Computed values

| crystal | space group | case | theory | remark | ⁵⁵Mn NQCC (eQV_zz/h) [MHz] |
|---|---|---|---|---|---|
| wurtzite GaN | P63mc | Mn on Ga's site next to interstitial N, charge +1, spin 2, about Cs symmetry, nucleus: Mn with 5 N at 1.83 to 2.03 Å, part of the defect and with the most spin | r²SCAN on HSE06 geometries | not checked against measurements; a state with opposed spins is lower; not HSE06's ground state | 42.4 |